{"compound": "GdOCl", "space_group": "P4/nmm", "system": "+3% uniaxial strain along [001]", "method": "DFT (r2SCAN)", "net magnetic moment μ [μ_B/atom]": 2.33}